According to harmonic transition-state theory on r2SCAN+rVV10//rev-vdW-DF2, the reaction Ru(C2H5)Cp(CO)2* → Ru(C2H5)(CO)2* + (Cp)* on Ru(10-15) precovered with 8.9 CO per nm² (1.69 nm² of surface per periodic cell) (remark: the same calculation in rev-vdW-DF2 missed its lab check on clean surfaces' barriers; the barrier may be far too high, as the path may not begin at the reactant's lowest pose; any barrier to entering the layer is left out; DFT didn't follow the whole path; may be too fast, as any rise to the separated fragments isn't counted) has a log10 of the reactive sticking probability at 300 °C, assuming no blocking by the layer of 0.0.